Simulation summary

[ωB97X-D3(BJ)] activated complex through which N2H4 oxidatively adds to Pt(CH2CHCH2)2 in the gas phase to yield Pt(CH2CHCH2)2(NH2)2, reaction path with spin multiplicity 1 (remark: spin-contaminated): breaking N-N bond distance = 2.03 angstrom, Mayer bond order of the breaking N-N bond = 0.57, Pt···N distance, shorter forming bond = 2.02 angstrom, MBO(Pt-N), shorter forming bond = 0.68, platinum–nitrogen distance in the longer forming bond = 2.23 angstrom, Mayer bond order of the longer forming Pt–N bond = 0.50